Task: estimate the r²SCAN result for a (001) slab of TaNiPd intermetallic in P4/nmm, no. 129 (no spin).
Answer: surface energy 2.05 J/m2

Task: estimate the r²SCAN result for a (20-1) slab of barium gadolinium scandium oxide (Ba16GdSc15O40) in Pm, no. 6.
Answer: surface energy 0.83 J/m2

Task: estimate the r²SCAN result for the (100) surface of Sr12Al14O32Te in I-4.
Answer: surface energy 1.08 J/m2

Task: estimate the r²SCAN result for the (001) surface of FeZn in P4/nmm.
Answer: surface energy 1.32 J/m2

Task: estimate the r²SCAN result for a (110) slab of AuGaAl intermetallic in F-43m, no. 216.
Answer: surface energy 1.11 J/m2

Q: What does r²SCAN give for a (0001) slab of CdTa3P2S2 in R-3m, no. 166?
A: The surface energy is 0.24 J/m2.

Q: What does r²SCAN give for a (101) slab of Zr6Ni7Sn6 intermetallic in P-4m2, no. 115 (no spin)?
A: The surface energy is 1.93 J/m2.

Q: What does r²SCAN give for a (110) slab of beryllium tungsten oxide (BeWO4) in Pm-3n, no. 223?
A: The surface energy is 0.30 J/m2.

Q: What does r²SCAN give for a (110) slab of silver iridium oxide (Ag2Ir2O7) in Fd-3m, no. 227?
A: The surface energy is 1.34 J/m2.

Task: estimate the r²SCAN result for the (10-2) surface of MgBAsO5 in P21/c.
Answer: surface energy 0.99 J/m2

Task: estimate the r²SCAN result for a (20-21) slab of lutetium indium zirconium nitride (LuInZr2N2) in P6_3/mmc, no. 194.
Answer: surface energy 1.56 J/m2

Task: estimate the LDA result for a (001) slab of C54 TiGe2.
Answer: surface energy 1.88 J/m2

Task: estimate the r2SCAN+rVV10 result for a (201) slab of ordered Mg0.8Cd0.2S in C2/m, no. 12.
Answer: surface energy 0.76 J/m2

Q: What does r2SCAN+U give for a (0001) slab of aluminum molybdenum oxide (Al3MoO6) in R3, no. 146?
A: The surface energy is 1.47 J/m2.

Task: estimate the r2SCAN+rVV10 result for a (001) slab of zirconium niobium chloride (ZrNb2Cl6) in P-1, no. 2.
Answer: surface energy 0.21 J/m2

Q: What does r²SCAN give for a (111) slab of gadolinium gold oxide (Gd4Au2O9) in Pbcn, no. 60?
A: The surface energy is 1.20 J/m2.

Task: estimate the r²SCAN result for the (310) surface of BeGa2SiN4 in Pna21.
Answer: surface energy 1.86 J/m2

Task: estimate the r2SCAN+U+rVV10 result for a (111) slab of copper vanadium oxide (Cu2V4O11) in C2/m, no. 12 (remark: perhaps lowered by a distortion).
Answer: surface energy 0.61 J/m2

Task: estimate the r²SCAN result for a (10-11) slab of Ta4Rh3 intermetallic in P6/mmm, no. 191.
Answer: surface energy 2.59 J/m2

Q: What does r²SCAN give for a (100) slab of Fe3Ga2 intermetallic in C2/m, no. 12?
A: The surface energy is 1.57 J/m2.

Task: estimate the r²SCAN result for a (131) slab of barium vanadium oxide (BaV2O6) in C222, no. 21.
Answer: surface energy 0.59 J/m2

Task: estimate the r²SCAN result for a (111) slab of platinum gallium germanide (Pt2GaGe3) in Pn-3m, no. 224.
Answer: surface energy 0.74 J/m2

Q: What does r²SCAN give for the (331) surface of CoBe4Al in F-43m (no spin) (remark: may be polar)?
A: The surface energy is 2.78 J/m2.

Q: What does r²SCAN give for a (111) slab of calcium chromium nitride (Ca3CrN3) in Cmcm, no. 63?
A: The surface energy is 1.15 J/m2.